Calculated properties

Formula; Space group; System; Theory; Remark; Largest on-site spin moment [μ_B]; experiment
Cs2MnBr6; Fm-3m; (110) surface, 11.2 Å film; HISS; -; 3.775; -
ilmenite NiTiO3; R-3; -; optB88-vdW; not the ground state; 1.510; ordered moment = 2.3 μB (for Ni, neutron diffraction)
Na2CrMoO4; P2/m; W substituting for Mo, 1 in 4; r2SCAN; doubtful; 2.582; -
Sr4IrO6; R-3c; -; MS1; -; 0.616; -
lithium uranium telluride (Li2UTe3); C2/m; (010) slab, d_slab = 12.7 Å; PBEsol; -; 2.074; -
francium palladium hydride (Fr2PdH6); Fm-3m; neutral interstitial H, 36-atom supercell; HSE06; doubtful: two programs disagree under PBEsol; 0.883; -
Ba2Mn2As2O; C2/m; -; LDA+U; -; 4.464; -
Cs2LiCrBr6; P-3m1; (10-10) surface, 6.4 Å film; PBEsol; -; 2.742; -
radium yttrium osmium oxide (Ra2YOsO6); I4/mmm; -; r2SCAN+rVV10; not the ground state; 1.602; -
elpasolite Cs2NaUCl6; -; -; r2SCAN; doubtful: the run may have ended in a false, metastable or unconverged electronic or spin state; 2.674; -
Mn2CuAs2O8; P-1; -; LDA; doubtful: the moment doesn't fit the electron count, so bands are partly filled on this k-mesh; 4.651; -
Y2V2O7; C2/m; (110) surface, 10.7 Å film; r2SCAN+D3(BJ); -; 1.284; -